Simulation summary

tetragonal V₃B₂ (P4/mbm) by r2SCAN (remark: not checked against measurements) -> G/A (ballistic) across (001) 0.696 ×10¹⁵ S/m², G/A (ballistic) across (100) 0.494 ×10¹⁵ S/m², G/A (ballistic) across (110) 0.482 ×10¹⁵ S/m², G/A (ballistic) across (101) 0.635 ×10¹⁵ S/m², G/A (ballistic) across (111) 0.597 ×10¹⁵ S/m², direction-averaged specific Sharvin conductance 0.544 ×10¹⁵ S/m²
titanium substituted for silicon at the (110) twin boundary in MnP-structured NiSi, 1 solute atom per 0.68 nm² by RPBE (remark: not checked against measurements; the fracture surfaces are metastable) -> Δ(2γ_int) per solute atom in the Rice-Wang model, solute at its most stable site on either fracture surface (negative = embrittling) 0.38 eV
Ruddlesden–Popper (RP) compound Ca₄Hf₃O₁₀, stress-free, space group P21/c, the ideal Ruddlesden-Popper cell's axes a ≤ b, single domain at 0 K and fixed strain by LDA (remark: the Ruddlesden-Popper cell can't hold tilts that may lower it) -> static εr (E ∥ a) 22.0, b-axis static dielectric constant 22.0, static dielectric constant along c 21.0
amorphous InGaZnO4 of low density (5.53 g/cm³), O atom (bonded to 1 In, 1 Ga and 2 Zn; 3.78 Å from the defect) at interstitial H (charge +1; as a hydroxyl; nearest metals Zn at 2.4 Å, Zn at 2.5 Å, Zn at 2.7 Å, In at 3.1 Å and Ga at 3.4 Å) by r2SCAN (remark: such values missed their lab check; a learned potential made the glass; includes a lasting rearrangement of the glass; the sign means little, as η is near 1) -> ¹⁷O quadrupole coupling C_Q (eQV_zz/h) -3.01 MHz, ηQ 0.94
amorphous indium zinc oxide with an atomic In:Zn ratio of 1:2, interstitial H (charge 0; as H on metal; nearest metals Zn at 1.7 Å, In at 2.1 Å, In at 2.5 Å, Zn at 2.9 Å and Zn at 3.0 Å) by LAK on r2SCAN geometries (remark: not checked against measurements; a learned potential made the glass; the structure isn't a minimum in HSE06; this form is never the stable one in HSE06) -> square root of the second central moment of the full EPR spectrum due to In, Ga and H hyperfine interactions 19.1 mT, root-mean-square width of the entire electron spin resonance spectrum arising from indium, gallium and hydrogen hyperfine interactions (neglecting the nucleus that broadens it most) 14.1 mT, spin delocalization (participation ratio, fraction of the ~160-atom cell) 0.058
dissociative attachment process e + TiOF → O⁻ + TiF in the gas phase by r2SCAN-D4//ωB97X-D3(BJ) (remark: not checked against measurements; an electronic state is unsure) -> minimum energy thermochemically required for the reaction at 0 K 5.44 eV
Ti(cyclo[CCHCHCHCH])Cl3 adsorbed on Al-terminated γ-TiAl(110) by rev-vdW-DF2 -> minimum adsorbate–surface Ti–Al distance 2.79 angstrom, minimum Ti(ads)-Ti(surf) bond distance 2.81 angstrom, minimum adsorbate–surface C–Al distance 2.09 angstrom, minimum adsorbate–surface Cl–Al distance 2.31 angstrom, r(Ti–C) within the adsorbate 2.19 angstrom, maximum C–C bond distance in the adsorbate 1.48 angstrom
the gas-phase dissociative ionization e⁻ + GeMe2(iPr) → GeMe2 + iPr⁺ + 2 e⁻ by PBE0-D3(BJ)//ωB97X-D3(BJ) (remark: not checked against measurements; a structure keeps a stray imaginary mode) -> minimum energy thermochemically required for the reaction at 0 K 9.15 eV